DFT-LDA run on Zn3InGaS6 [R3m] (remark: doubtful: the cells may differ in a second way, such as a distortion that only some of them made, so their differences needn't come from the stated change) finished: calculated smallest direct gap = 0.378 eV
HISS+SOC run on Cs2CaCd2S4 [C2/m], +1.2% uniaxial strain along [100] finished: calculated smallest direct gap = 3.461 eV
HSE06 hybrid DFT run on In₂C₃N₆ [C2/m, No. 12], uniaxially strained by +3% along [100] finished: calculated smallest direct gap = 2.785 eV
HSE12 run on magnesium indium tin nitride (MgIn₂SnN₄) [I4̄2m, No. 121] finished: calculated smallest direct gap = 1.726 eV
HSE06 hybrid DFT run on GaAl2P3 [Imm2] finished: calculated smallest direct gap = 2.633 eV
DFT-LDA run on AsSAt [P2₁/m, No. 11] finished: calculated smallest direct gap = 0.880 eV
HSEsol run on MgHg₃SeTe₃ [R3m, No. 160], at the lattice parameters of MgCd₃SeTe₃ finished: calculated smallest direct gap = 0.334 eV
r2SCAN meta-GGA run on In₃P₂Sb [Imm2, No. 44], at the lattice parameters of In₃P₂As finished: calculated smallest direct gap = 0.691 eV
TM run on MgZrTeO₆ [P312, No. 149], (112̄0) plane strained biaxially by +1% finished: calculated smallest direct gap = 2.471 eV
AM05 run on Mg₂HgSeTe₂ [Cm, No. 8] finished: calculated smallest direct gap = 1.100 eV
r2SCAN meta-GGA run on double perovskite Sr2AlTaO6 [Fm-3m], +3% biaxial strain in the (110) plane finished: calculated smallest direct gap = 3.875 eV
B3LYP run on Na₂CaSnSTe₃ [Cm, No. 8], (100) biaxial strain, ε∥ = +3%, ε⊥ = 0 finished: calculated smallest direct gap = 2.141 eV